First-principles data

With r2SCAN molecular dynamics, we obtain for the recoil ejection of Ge from the surface of pristine Si0.5Ge0.5(100) in the p(2×2) asymmetric-dimer configuration (1.22 nm² slab at 0 K, Ge launched at 8.459 eV along the outward normal from 0.05 Å below the top atom, 3 bonds to substrate Si, single run) a magnetic moment within the Ge's atomic spheres (at 115.92 fs) of 0.66 μB, a magnetic moment within the Ge's atomic spheres (at 147.72 fs) of 0.72 μB and a magnetic moment within the Ge's atomic spheres (at 179.51 fs) of 0.74 μB.